DFT results

## monoclinic Hg5TlCl11 (space group #12), Cl vacancy hopping, ion charge: -1, path: the easiest that leads in all three directions
r2SCAN+rVV10 on a learned potential's paths results
E_m (3D): 1.02 eV

## ScVP (space group P4/nmm), (001) surface, ending in Sc over P
r²SCAN results
mean in-plane tensile surface stress: 0.4 N/m

## rutile ZnF2 (space group #136), F_i, at the defect's most favorable μ limit
r2SCAN with HSE06 band edges results
energy of defect formation with the Fermi level at the gap centre: 1.05 eV

## InAsS4 (space group I-4), Mo on As's site, in the growth that favours it most
r2SCAN+rVV10 with HSE06 band edges results
energy of defect formation with the Fermi level at the gap centre: 1.69 eV

## (100) tetragonal Pt3RuSc4 surface (space group #123), outermost layer a half-occupied layer of Sc, subsurface RuPt3
r²SCAN results
work function Φ: 3.22 eV

## (111) Heusler InPd2Y surface, outermost layer a half-occupied layer of In, subsurface Pd
r²SCAN results
mean in-plane tensile surface stress: 0.6 N/m

## rutile GeO2, As_Ge-Si_Ge complex
HSE06 results
remark: shallow levels aren't counted
highest thermodynamically stable charge state: 1 e
minimum stable charge: -1 e

## (011) orthorhombic Y3SbTe2 surface (space group #71), outermost layer a half-occupied layer of Y, subsurface Te, Y and Sb
r2SCAN+rVV10 results
shift of the outer Y atoms toward the vacuum, relative to the slab midplane: -0.50 angstrom

## monoclinic Zn2MgSe3 (space group #9), Li_Mg
r2SCAN with HSE06 band edges results
remark: further charges may be stable
number of unpaired electrons per defect of charge 0: 1
number of unpaired electrons per defect of charge -1: 0.00

## Ga1.875Y0.125O3 (space group #12), random mixed crystal
r²SCAN results
average gallium–oxygen nearest-neighbour (NN) separation: 1.94 angstrom
average yttrium–oxygen nearest-neighbour (NN) separation: 2.16 angstrom

## (110) orthorhombic NiBaO2 surface (space group #63), outermost layer Ba, subsurface O, from the bulk band edges
HSE06 results
valence band maximum below the vacuum level: 2.92 eV

## X1-Lu2SiO5, Zr_Lu, reduced coordinates (0.36, 0.14, 0.01), position 4e
r2SCAN with HSE06 band edges results
zero-phonon line (ZPL) for hole capture at q = 0: 5.08 eV
reorganization energy for hole capture by the q = 0 defect: 1.08 eV
⟨ħω⟩ (h⁺ capture, initial q = 0): 71 meV
Huang–Rhys factor (lower bound) for hole capture in the 0 charge state: 15.2
classical barrier for nonradiative hole capture in charge state 0: 3.69 eV
luminescence band maximum for radiative capture of a hole by the defect with charge 0: 4.00 eV

## (100) tetragonal In4Sr4Ba5 surface (space group #87), outermost layer a half-occupied layer of Ba, subsurface BaSrIn
r²SCAN results
mean in-plane tensile surface stress: 0.3 N/m

## 2H-MoS2 (space group #194), N_S-Se_S complex
HSE06 results
remark: N_S–Se_S(-1) has its parts in two layers
(0/−1) CTL above the VBM: 0.28 eV
(0/−1) CTL below the CBM: 1.16 eV

## zinc-blende GaP, Te_P-Te_P complex
HSE06 results
pairing energy (> 0 is attractive) for Fermi energy at the valence band edge: -0.35 eV
pairing energy (> 0 is attractive) for Fermi energy at mid-gap: -0.35 eV

## wurtzite BeSe, Li_Be
HSE06 results
remark: further charges may be stable
(0/−1) CTL above the VBM: 0.19 eV
(0/−1) CTL below the CBM: 3.93 eV

## orthorhombic Sn2MgO3 (space group #62), Mg_Sn, Wyckoff site 4c, atomic coordinates 0.27, 0.25, 0.5
r2SCAN with HSE06 band edges results
remark: further charges may be stable
zero-phonon line (ZPL) for hole capture at q = -2: 1.30 eV
reorganization energy for hole capture by the q = -2 defect: 0.70 eV
⟨ħω⟩ (h⁺ capture, initial q = -2): 28 meV
Huang–Rhys factor (lower bound) for hole capture in the -2 charge state: 25.4
classical barrier for nonradiative hole capture in charge state -2: 0.13 eV
luminescence band maximum for radiative capture of a hole by the defect with charge -2: 0.60 eV

## CoTi2O2(PO4)2 (space group P21/c), (100) surface, ending in half a plane of Co over O, from the bulk band edges
r2SCAN+U results
valence band maximum below the vacuum level: 7.37 eV

## YAl3C3 (space group P63/mmc), (10-11) surface, ending in half a plane of Y over AlC, from the bulk band edges
HSE06 results
EA: 3.25 eV

## α-quartz SiO2 (space group #154), As_Si-As_Si complex
PBE0 results
remark: the host may rearrange around As_Si–As_Si(-2)
pairing energy (> 0 is attractive) for (As_Si-As_Si)⁻² from As_Si⁻¹ + As_Si⁻¹: 0.53 eV

## (001) monoclinic Ir2BaSi2 surface (space group #14), outermost layer a half-occupied layer of Ba, subsurface Ir, Si, Ir, Si, Si, Ir, Si, Ir, 2 Ba and Ir
r²SCAN results
mean in-plane tensile surface stress: 0.4 N/m

## cubic Ti4CN3 (space group #221), isolated Co solute atom
r²SCAN results
remark: it replaces Ti
dissolution enthalpy under solute-saturated conditions: 1.71 eV
ΔV: -0.4 Å³ per solute atom
solute magnetic moment: 2.0 Bohr magnetons

## double perovskite TaYSr2O6, F_O, lattice site 4e (0.18, 0.02, 0.27), growth environment where the defect forms most readily
r2SCAN with HSE06 band edges results
remark: further charges may be stable
energy of defect formation with the Fermi level at the gap centre: -0.77 eV

## LuNi2O4 (space group Fd-3m), (100) surface, ending in half a plane of Lu over 2 O
r²SCAN results
shift of the outer Lu atoms toward the vacuum, relative to the slab midplane: -1.08 angstrom

## rhombohedral NbTa3Li4O12 (space group #146), V_Ta, Wyckoff site 3a, x = 0, y = 0, z = 0.39
HSE06 results
(+3/+2) CTL above the VBM: 1.52 eV
(+3/+2) CTL below the CBM: 3.66 eV
(0/−5) CTL above the VBM: 2.38 eV
(0/−5) CTL below the CBM: 2.81 eV

## rhombohedral Y2C3N6 (space group #167), O_N
DD-RSH-CAM results
(+1/−1) CTL above the VBM: 4.40 eV
(+1/−1) CTL below the CBM: 2.34 eV

## (100) monoclinic In4Au2Ba3 surface (space group #12), outermost layer 2 In, subsurface Ba
r²SCAN results
work function Φ: 3.20 eV

## (100) orthorhombic MnBiS2Cl surface (space group #62), outermost layer a half-occupied layer of S, subsurface Bi, from the bulk band edges
HSE06 results
valence band maximum below the vacuum level: 5.91 eV

## PdSi3P4 (space group I-42m), (102) surface, ending in PdSi3P4 over PdSi3P4, from the bulk band edges
r²SCAN results
valence band maximum below the vacuum level: 5.40 eV

## triclinic Zr7O8N4 (space group #2)
r²SCAN results
formation energy: -3.02 eV per atom

## trigonal Ti6O2N (space group #162)
r²SCAN results
V/N: 12.1 A^3/atom

## 4H-SiC (space group P63mc), B on C's site next to P on C's site
HSE06 results
net spin moment at charge +1: 1 Bohr magnetons
net spin moment at charge 0: 0 Bohr magnetons